Computed values

crystal & case & functional & remark & result \\
\hline
clean TiN(100) surface & reaction [C6H5O]* + MoCl5 → Cl* + [C6H5O]MoCl4 at a full inhibitor layer of phenol (bound by phenol → C6H5O* + ½ H2; 5.6 per nm²), less one molecule per cell,, 1.78 nm² surface unit cell & rev-vdW-DF2//r2SCAN+rVV10 & not checked against measurements; from a constrained structure, not a true saddle; the top may be a constrained point on the way into the layer & ΔE$_{TS}$ (vs. separated reactants) 0.58 eV \\
a-InGaZnO$_{4}$ with an OH site density of 6.9 sites/nm² & reaction O-H* + Ru(EtCp)2 → O-Ru(EtCp)* + EtCpH (Ru(EtCp)2 = bis(ethylcyclopentadienyl)ruthenium) at a full inhibitor layer of aniline (bound by aniline + OH* → C6H6N* + H2O; 4.3 per nm²), less one molecule per cell,, 1.16 nm² surface unit cell & optB88-vdW//r2SCAN+rVV10 & not checked against measurements; a spectator ligand has slipped on or left its metal; from a constrained structure, not a true saddle; one patch of a glass that a learned potential made; the slab has a lower form & ΔE$_{TS}$ (vs. separated reactants) 2.07 eV; change in transition-state energy due to the inhibitor (inhibited − uninhibited, most favorable site on each) 1.76 eV \\
bare Cu(111) & reaction [C3H7O]* + HfCp(NMe2)3 → NMe2* + [C3H7O]Hf(C5H5)(NMe2)2 (HfCp(NMe2)3 = (cyclopentadienyl)tris(dimethylamido)hafnium) at a full inhibitor layer of isopropanol (bound by iPrOH → C3H7O* + ½ H2; 3.4 per nm²), less one molecule per cell,, 1.48 nm² cell & optB88-vdW//r2SCAN+rVV10 & not checked against measurements; a lower path may exist & ΔE$_{TS}$ (vs. separated reactants) 0.43 eV; reaction barrier from the adsorbed state 1.71 eV \\
amorphous Si3N4 with 4.3 NH2 and 4.3 NH per nm² & reaction Ru(tmm)(CO)3 → Ru(tmm)(CO)2* + CO (Ru(tmm)(CO)3 = tricarbonyl(trimethylenemethane)ruthenium) at a full inhibitor layer of 1,2-ethanedithiol (bound by ethanedithiol + NH2* → C2H5S2* + NH3; 3.4 per nm²), less one molecule per cell,, 1.16 nm² cell & optB88-vdW//r2SCAN+rVV10 & not checked against measurements; an unconfirmed saddle; its edge-sharing tetrahedra may be unusually reactive; one patch of a glass that a learned potential made; the reference layer relaxed to a lower form; the slab has a lower form & ΔE$_{TS}$ (vs. separated reactants) 1.07 eV; change in transition-state energy due to the inhibitor (inhibited − uninhibited, most favorable site on each) 0.36 eV \\
a-HfO$_{2}$ with an OH site density of 6.7 sites/nm² & reaction O-H* + ZrCl4 → O-ZrCl3* + HCl at a full inhibitor layer of (dimethylamino)trimethylsilane (bound by SiMe3(NMe2) + H* → SiC3H9* + C2H7N; 2.5 per nm²), less one molecule per cell,, 1.19 nm² surface unit cell & rev-vdW-DF2//r2SCAN+rVV10 & not checked against measurements; one patch of a glass that a learned potential made & ΔE$_{TS}$ (vs. separated reactants) -1.07 eV; reaction barrier from the adsorbed state 0.73 eV; change in transition-state energy due to the inhibitor (inhibited − uninhibited, most favorable site on each) 0.24 eV; E(adsorbed products) − E(separated reactants) -1.39 eV; reaction energy from the separated reactants to the separated products -1.13 eV \\
a-SiO$_{2}$ with an OH site density of 4.1 sites/nm² & reaction O-[C3H9Si]* + Ta(NtBu)(NMe2)3 → O-Ta(NtBu)(NMe2)2* + [C3H9Si]NMe2 (Ta(NtBu)(NMe2)3 = (tert-butylimido)tris(dimethylamido)tantalum) at a full inhibitor layer of (dimethylamino)trimethylsilane (bound by SiMe3(NMe2) + H* → SiC3H9* + C2H7N; 2.8 per nm²), 1.45 nm² surface unit cell & r2SCAN+rVV10 & not checked against measurements; from a constrained structure, not a true saddle; one patch of a glass that a learned potential made; the slab has a lower form & ΔE$_{TS}$ (vs. separated reactants) 1.94 eV; reaction barrier from the adsorbed state 2.61 eV \\
amorphous MoO$_{3}$ surface bearing 4.1 OH groups per square nanometer, a model of the native oxide on Mo metal & reaction [C4H10O3P]* + Ru(tmm)(CO)3 → [C4H10O3P]Ru(tmm)(CO)2* + CO (Ru(tmm)(CO)3 = tricarbonyl(trimethylenemethane)ruthenium) at a full inhibitor layer of butylphosphonic acid (bound by BuPO3H2 + OH* → PC4H10O3* + H2O; 3.4 per nm²), 1.46 nm² surface unit cell & optB88-vdW//r2SCAN+rVV10 & not checked against measurements; an unconfirmed saddle; one patch of a glass that a learned potential made & ΔE$_{TS}$ (vs. separated reactants) 1.06 eV; reaction barrier from the adsorbed state 1.77 eV \\
bare Ru(0001) & reaction Ru(tmm)(CO)3 → Ru(tmm)(CO)3* (between the inhibitors; Ru(tmm)(CO)3 = tricarbonyl(trimethylenemethane)ruthenium) at a full inhibitor layer of (dimethylamino)dimethyl(octyl)silane (bound by SiMe2(nOct)(NMe2) → SiC12H28N* + ½ H2; 1.9 per nm²), 1.57 nm² cell & rev-vdW-DF2//r2SCAN+rVV10 & not checked against measurements; the top may be a constrained point on the way into the layer & ΔE$_{TS}$ (vs. separated reactants) -0.16 eV; reaction barrier from the adsorbed state 0.68 eV \\
clean W(110) surface & reaction [C4H9S]* + Mo(MeCp)(CO)2(NO) → MeCp* + [C4H9S]Mo(CO)2(NO) (Mo(MeCp)(CO)2(NO) = dicarbonyl(methylcyclopentadienyl)(nitrosyl)molybdenum) at a full inhibitor layer of butanethiol (bound by BuSH → C4H9S* + ½ H2; 6.1 per nm²), less one molecule per cell,, 1.48 nm² surface unit cell & optB88-vdW//r2SCAN+rVV10 & not checked against measurements; from a constrained structure, not a true saddle; the reference layer relaxed to a lower form & ΔE$_{TS}$ (vs. separated reactants) 2.61 eV; reaction barrier from the adsorbed state 3.45 eV \\
a-WO$_{3}$ surface (4.1 OH nm⁻²) representing the native oxide of tungsten & reaction O-H* + HfCl4 → O-HfCl3* + HCl at a full inhibitor layer of trimethoxy(propyl)silane (bound by Si(nPr)(OMe)3 + H* → SiC5H13O2* + CH4O; 2.0 per nm²), less one molecule per cell,, 1.46 nm² surface unit cell & rev-vdW-DF2//r2SCAN+rVV10 & not checked against measurements; an unconfirmed saddle; one patch of a glass that a learned potential made & ΔE$_{TS}$ (vs. separated reactants) -0.01 eV; reaction barrier from the adsorbed state 1.29 eV; change in transition-state energy due to the inhibitor (inhibited − uninhibited, most favorable site on each) 0.60 eV \\
bare Mo(110) & reaction [C6H5N]H* + AlCl3 → [C6H5N]AlCl2* + HCl at a full inhibitor layer of aniline (bound by aniline → C6H6N* + ½ H2; 2.6 per nm²), 1.54 nm² cell & optB88-vdW//r2SCAN+rVV10 & not checked against measurements; from a constrained structure, not a true saddle; the products lie above the transition state & ΔE$_{TS}$ (vs. separated reactants) 0.25 eV \\
clean Co(0001) surface & reaction [C4H7O]* + Ru(tmm)(CO)3 → [C4H7O]Ru(tmm)(CO)2* + CO (Ru(tmm)(CO)3 = tricarbonyl(trimethylenemethane)ruthenium) at a full inhibitor layer of butanal (bound by butanal → C4H7O* + ½ H2; 6.1 per nm²), less one molecule per cell,, 1.47 nm² surface unit cell & optB88-vdW//r2SCAN+rVV10 & not checked against measurements; a structure isn't fully relaxed; from a constrained structure, not a true saddle; the reference layer relaxed to a lower form & ΔE$_{TS}$ (vs. separated reactants) 3.43 eV; reaction barrier from the adsorbed state 3.93 eV \\
wurtzite-type CoO(0001) surface with a bridging OH coverage of 5.7 nm⁻² (model of the native oxide of Co) & reaction [C6H6N]* + MoO2Cl2 → Cl* + [C6H6N]MoO2Cl at a full inhibitor layer of aniline (bound by aniline + OH* → C6H6N* + H2O; 3.6 per nm²), less one molecule per cell,, 1.40 nm² surface unit cell & r2SCAN+rVV10 & not checked against measurements; an unconfirmed saddle & ΔE$_{TS}$ (vs. separated reactants) -1.77 eV; reaction barrier from the adsorbed state 0.47 eV \\
pristine NiSi(010) in the Pnma setting, where b is the smallest lattice parameter & reaction [C4H9S]* + Ru(EtCp)2 → EtCp* + [C4H9S]Ru(EtCp) (Ru(EtCp)2 = bis(ethylcyclopentadienyl)ruthenium) at a full inhibitor layer of butanethiol (bound by BuSH → C4H9S* + H*; 4.4 per nm²), less one molecule per cell,, 1.13 nm² surface unit cell & r2SCAN+rVV10 & not checked against measurements; from a constrained structure, not a true saddle; the reference layer relaxed to a lower form; the slab has a lower form & ΔE$_{TS}$ (vs. separated reactants) 2.84 eV; reaction barrier from the adsorbed state 3.48 eV \\
amorphous-like RuO$_{2}$ layer on Ru(0001) with 3.8 surface OH per nm² (modelling Ru's native oxide) & reaction O-H* + Ru(EtCp)2 → O-Ru(EtCp)* + EtCpH (Ru(EtCp)2 = bis(ethylcyclopentadienyl)ruthenium) at a full inhibitor layer of butanethiol (bound by BuSH + OH* → C4H9S* + H2O; 3.8 per nm²), less one molecule per cell,, 1.57 nm² surface unit cell & optB88-vdW//r2SCAN+rVV10 & not checked against measurements; a spectator ligand has slipped on or left its metal; an unconfirmed saddle; its electronic state is in doubt; one patch of a glass that a learned potential made; the reference layer relaxed to a lower form & ΔE$_{TS}$ (vs. separated reactants) 2.42 eV; reaction barrier from the adsorbed state 3.57 eV; change in transition-state energy due to the inhibitor (inhibited − uninhibited, most favorable site on each) 2.32 eV \\
hydroxylated ($\bar{1}$11) surface of monoclinic ZrO$_{2}$, with 4.5 bridging OH groups per nm² & reaction Ru(acac)3 → RuC15H21O6* (in which its C bonds to the surface's O; Ru(acac)3 = tris(acetylacetonato)ruthenium), 1.33 nm² surface unit cell & rev-vdW-DF2//r2SCAN+rVV10 & r2SCAN+rVV10 missed its lab check on barriers; crowded by its periodic images & ΔE$_{TS}$ (vs. separated reactants) -0.42 eV \\
clean Pt(111) surface & reaction MoO2Cl2 → MoO2Cl* + Cl* at a full inhibitor layer of butylphosphonic acid (bound by BuPO3H2 → PC4H10O3* + ½ H2; 4.8 per nm²), 1.67 nm² surface unit cell & optB88-vdW//r2SCAN+rVV10 & not checked against measurements; from a constrained structure, not a true saddle; the top may be a constrained point on the way into the layer & ΔE$_{TS}$ (vs. separated reactants) 0.94 eV; change in transition-state energy due to the inhibitor (inhibited − uninhibited, most favorable site on each) 2.05 eV \\